formula & space group & method & DC dielectric constant specified in the AMSET settings & effective polar-mode energy E$_{po}$ [meV] \\
\hline
orthorhombic AsInSe & Pnma & phonons at Γ and the response to a field (r²SCAN+rVV10) & 12.5 & 22 \\
trigonal CuSbTe$_{2}$ & P3m1 & phonons at Γ and the response to a field (r²SCAN+rVV10) & 201.1 & 15 \\